Calculated properties

Crystal; Space group; Functional; Result
ScCo4Ru; F-43m; r²SCAN; Fermi-level density of states 0.58 per eV per atom
barium lanthanum uranium sulfide Ba2LaUS6; P21/c; r2SCAN+rVV10; "computed minimum direct band gap 1.45 eV; computed fundamental gap including spin–orbit effects 1.22 eV"
Li2PbZrF8; I-4; r²SCAN; "first-neighbor distance r(Li–F) 1.90 Å; first-neighbor distance r(Zr–F) 2.08 Å; first-neighbor distance r(Pb–F) 2.47 Å"
Cr-Pd-Cu compound CrPd9Cu2; P4/mmm; r²SCAN; cell volume per atom 14.3 Å³/atom